When an O vacancy with added 2 F near the interface of amorphous SiO2 on amorphous InGaZnO4 (1.2 Å into the amorphous InGaZnO4 from interface 2) is calculated with HSE06 (remark: one site in one model; not checked against measurements), the passivation energy gain relative to 2 free F atoms (positive = bound), for charge 0 both with and without the added atoms is 8.77 eV and the energy released on binding 2 free F atoms, for EF = E_CBM of amorphous InGaZnO4 is 8.77 eV.